According to r2SCAN+rVV10, the cesium thorium chloride Cs2ThCl8 [C2/m] has an electron density-of-states effective mass of 20 mₑ, a NC (300 K) of 2.2e+21 cm⁻³, an energy distance from the lowest conduction band to the next of 1.58 eV, a hole mass of 4.9 mₑ, a hole DOS effective mass of 4.0 mₑ and a valence band effective density of states Nv at 300 K of 2e+20 cm⁻³.
According to r2SCAN+rVV10, Ni2TiS3 [P21/m] has a logarithmic derivative of the magnetic moment with respect to volume of 1.16 and a bulk modulus B of 34.0 GPa.